Simulation summary

crystal; symmetry; system; theory; calculated smallest direct gap [eV]; hole mass (harmonic mean over directions) [m_e]
SnZnSSe; P3m1; two-dimensional (2D) nanosheet, number of layers: 3; HSE06 hybrid DFT; 1.727; 2.223